Calculated properties

1. CoPt2Ni9 (space group P-3m1): r2SCAN calculated band-gap energy 0.00 eV
2. barium iridium oxide (Ba2IrO6) (space group Fm-3m), (110) surface plane, thickness t = 11.4 Å: PBEsol surface formation energy 0.39 J/m^2
3. nickel gold tin antimonide (NiAuSnSb) (space group P3m1), Cd replacing Sn, 1 out of 9: PBEsol (remark: doubtful) substitutional energy 0.36 eV
4. Ta2Nb5 intermetallic (space group I4/mmm): r²SCAN+D3(BJ)+SOC mean density of states in a window of roughly ±0.2 eV centred on EF 1.422 states/eV per atom
5. Cd4IBr7 (space group Pm): MS-PBEl (remark: doubtful: it includes the strain energy of another functional's geometry) formation enthalpy -0.82 eV atom⁻¹
6. Pt5S3Se6Te (space group P3m1): LDA mean density of states in a window of roughly ±0.4 eV centred on EF 0.278 states/eV per atom
7. FePd8Ni2 (space group C2/m): PBEsol magnetic moment 0.68 μB/atom
8. tantalum chromium sulfide (Ta2CrS6) (space group C2/m), freestanding sheet, 2 layers thick: r²SCAN+D3(BJ) mean density of states in a window of roughly ±0.2 eV centred on EF 0.266 states/eV per atom, near-EF spin polarization -48.07 %, largest atomic spin magnetic moment 2.654 μ_B
9. In7GaAs5Sb3 (space group Pm), Ge replacing As (site 4 of 5), 1 out of 10: r²SCAN+SOC (remark: doubtful: it includes the strain energy of another functional's geometry) substitutional energy 1.18 eV
10. lutetium titanium oxide (Lu2Ti2O7) (space group C2/m), neutral Ti-site vacancy, 33-atom supercell, elemental reference states: HSE06 defect formation energy 16.83 eV
11. Na2SnI2Cl2 (space group Cmmm): PBEsol (remark: doubtful) ε∞ (isotropic average) 4.420, static refractive index n(0) averaged over directions 2.102
12. Sr2ZnAl3 intermetallic (space group Cm), Ca replacing Sr (site 2 of 2), 1 out of 8: N12 mean density of states in a window of roughly ±0.4 eV centred on EF 0.456 states/eV per atom
13. Sc6InGaAl4N12 (space group Cm): r2SCAN calculated density 3.914 g/cm³, mean nearest-neighbour (NN) spacing 1.985 angstrom, lattice parameter a 32.41 angstrom, unit-cell parameter b 3.345 angstrom, unit-cell parameter c 5.807 angstrom, lattice angle β of the conventional cell 100.2 deg
14. W2Ru2CuNi3 (space group Fmmm): MACE-MPA-0 (machine-learned potential) formation enthalpy 0.05 eV atom⁻¹
15. α-PbO2: HSE06 calculated energy separation between the highest filled and lowest empty states 0.181 eV
16. VNi2Al (space group P4/mmm), (110) surface, 9.3 Å film: PBEsol work function Φ 4.59 eV
17. Y2Pt2In intermetallic (space group P4/mbm), (100) surface plane, thickness t = 7.7 Å: WC (remark: doubtful: it includes the strain energy of another functional's geometry) surface formation energy 1.65 J/m^2
18. hafnium silicide (Hf5Si3) (space group P6_3/mcm), Cu replacing Si, 1 out of 12: MACE-MPA-0 (machine-learned potential) substitutional energy 1.83 eV
19. silver nickel oxide (Ag2NiO2) (space group R-3m): PBEsol (remark: doubtful) near-EF spin polarization 37.32 %
20. ZrSe2Br2 (space group P-1), freestanding sheet, 2 layers thick: HSEsol calculated band-gap energy 2.14 eV
21. Ti3Nb3Ge2Si (space group P-62m), (10-10) surface, 11.8 Å film: r2SCAN calculated band-gap energy 0.00 eV
22. Y3ScO6 (space group R-3), V substituting for Y, 1 in 12: HISS calculated widest DOS gap near the Fermi level EF 5.061 eV, calculated energy separation between the highest filled and lowest empty states 5.061 eV, total magnetic moment per cell 2 μ_B, largest atomic spin magnetic moment 1.700 μ_B
23. Cd4SeTe3 (space group Pm): HSE06 calculated widest DOS gap near the Fermi level EF 1.228 eV, calculated energy separation between the highest filled and lowest empty states 1.228 eV
24. lanthanum nickel aluminum germanide (La2NiAl4Ge2) (space group I4/mmm), (101) surface plane, thickness t = 4.1 Å: PBEsol mean density of states in a window of roughly ±0.2 eV centred on EF 0.918 states/eV per atom